Simulation summary

At the PET-OMat-S (machine-learned potential) level, Se_As (next to 1 Al and 3 Ga) in Ga3AlN2As2 in P3m1 (1 in 8) shows a ΔE_sub of -0.6 eV.